First-principles data

subsurface N interstitial at the Si-terminated TaSi2(10-12) surface, 1.0 N atoms/nm², most stable site 2.15 to 4.3 Å deep
functional: rev-vdW-DF2
nearest N–Ta separation: 2.26 angstrom